Simulation summary

compound	symmetry	system	theory	remark	surface energy [J/m^2]	experimental value
Mg₁₃TeS₁₂	No. 12	(0 0 1) face	r2SCAN	-	0.40	-
8H-SiC	-	(11-21) face	r2SCAN+rVV10	may be polar	3.62	SiC (phase not stated): mean surface energy 2.8 J/m² (ceramic)
Cs₂NbI₄F₂	No. 139	(1 0 1) face	r2SCAN+rVV10	-	0.10	-
L21 Pd₂MnIn	-	(3 3 1) face	r2SCAN	-	1.32	-
La2CdSe4	I-42d	(112) surface	r2SCAN+rVV10	-	0.57	-
Zr₂WOs₃	No. 166	(02-21) face	r2SCAN	-	2.88	-
Ba3SnS	Pnma	(121) surface	r2SCAN+rVV10	-	0.54	-
NiPtGeSi	P21/m	(011) surface, no spin	r2SCAN	-	1.25	-
Mg₃AlSb₂P	No. 20	(1 0 0) face	r2SCAN+rVV10	may be polar	0.93	-
Pt₅In₃	No. 65	(2 2 1) face	r2SCAN	-	1.12	-
TaPt₃	No. 11	(0 0 1) face	r2SCAN	-	2.02	-
NaTbS₂	No. 166	(10-17) face	r2SCAN	-	0.56	-
Ba₄O(O₂)₃	No. 12	(0 0 1) face	r2SCAN	-	0.33	-
In7Te10	R32	(10-10) surface	r2SCAN+rVV10	perhaps lowered by a distortion	0.36	-
SrIBr	P-3m1	(0001) surface	r2SCAN+rVV10	-	0.08	-
γ-MoC	P-6m2	(10-11) surface	r2SCAN	-	3.52	-